{"formula": "Pb2ZrTiO6", "sg": "P4mm", "case": "-2.4% biaxial strain in the (001) plane", "xc": "r²SCAN+rVV10", "volume [Å³/atom]": 13.5}
{"formula": "ZnMgO2", "sg": "P3m1", "case": "-2.25% biaxial strain in the (0001) plane", "xc": "DFT-PBEsol", "volume [Å³/atom]": 11.6}